We ran ωB97X-D3(BJ) on gaseous SiFClI2 (name: chlorofluorodiiodosilane) and found that its I–Si–I valence angle is 112 deg.
When gaseous SiFClI2⁻ (doublet, anion of: chlorofluorodiiodosilane) is calculated with ωB97X-D3(BJ), the I–Si–I valence angle is 150 deg.